Computed values

formula  symmetry  case  functional  remark  maximum zone-center phonon frequency (no LO-TO splitting) [1/cm]
La2Ni3Ge  P-6m2  -  MACE-MPA-0 (machine-learned potential)  without LO-TO splitting  213
HgCd2Sn2Te5  Imm2  on the lattice of HgPb2Sn2Te5  PET-OMAD-S (machine-learned potential)  without LO-TO splitting  100
Mg2BaO3  Immm, No. 71  biaxially strained by -0.8% in the (100) plane  r²SCAN  without LO-TO splitting  547
FeV  P21/m, No. 11  -  CHGNet 0.3.0 (machine-learned potential)  not the ground state; doubtful: the cells may differ in a second way, such as a distortion that only some of them made, so their differences needn't come from the stated change; without LO-TO splitting  239
ordered In0.2Ga0.6Al0.2N  R3m, No. 160  -  GFN1-xTB (tight binding)  without LO-TO splitting  520
GaIn2AsSb2  P3m1, No. 156  biaxially strained by -0.75% in the (0001) plane  r²SCAN  without LO-TO splitting  222
RbPN2  Fd-3m, No. 227  -  PBEsol  without LO-TO splitting  1272
Al5MoTi2  Pmmm, No. 47  -  PET-OMAD-S (machine-learned potential)  without LO-TO splitting  366
Ga2Al3P5  R3m  at 1 GPa  PBEsol  without LO-TO splitting  467
Rh3Pt  Cmmm, No. 65  -  PET-OMAD-S (machine-learned potential)  without LO-TO splitting  237
Hg4CdSe2Te3  Imm2  +0.5% biaxial strain in the (010) plane  PET-OMat-S (machine-learned potential)  without LO-TO splitting  153
LuLaCa2  P4mm, No. 99  -  HSE06  without LO-TO splitting  152
ordered Ba0.5Sr0.5SeO4  R-3, No. 148  -  r²SCAN+D3(BJ)  without LO-TO splitting  895
chlorine monofluoride (ClF)  P21/c, No. 14  under 3 GPa pressure  LDA  without LO-TO splitting  649
TiSnS4  P2221  -  PBEsol  without LO-TO splitting  438
MgCu2Cl4  P-42m, No. 111  -  r²SCAN+D3(BJ)  without LO-TO splitting  359
CdZn3S4  Amm2  +1.6% biaxial strain in the (001) plane  r²SCAN  without LO-TO splitting  328
InGa3P3Sb  P3m1  at 3 GPa  SOGGA  without LO-TO splitting  384
MgSb2C2  P-3m1, No. 164  -  PET-OMat-S (machine-learned potential)  without LO-TO splitting  610
LaSc2InN4  I4/mmm  -  PBEsol  without LO-TO splitting  540
Hg3SSe2  P3m1, No. 156  uniaxial strain ε = -0.8% along [11-20]  PBEsol  without LO-TO splitting  265
GaCuPt2  P4/mmm, No. 123  -  HSE06  without LO-TO splitting  214
NiCaBa  P21/m, No. 11  -  HSE06  without LO-TO splitting  177
SnCuHf  P63mc, No. 186  uniaxial strain ε = +1% along [1-100]  r²SCAN  without LO-TO splitting  207